Simulation summary

With r2SCAN with half a core hole, we obtain for an O atom (neighbours Ga at 1.89 Å (which has 5 O), Zn at 1.95 Å (4 O), In at 2.16 Å (6 O)) in melt-quenched amorphous InGaZnO₄ (quench rate 3 K/ps) (no defects, quench #8, broadening = 1 eV, energy calibrated to expt. ZnO peak) (remark: such values missed their lab check; a learned potential made the glass) an O K-edge absorption onset at a cross section of 0.25 Mb of 531.91 eV, a center of gravity of the O K-edge absorption from 528 to 548 eV of 539.01 eV, an energy position of peak 1 of 3 in the O K-edge X-ray absorption near-edge structure of 533.9 eV, an O K-edge absorption peak energy (2nd of 3 peaks) of 537.4 eV and a photon energy at the 3rd of 3 O K-edge absorption maxima of 546.4 eV.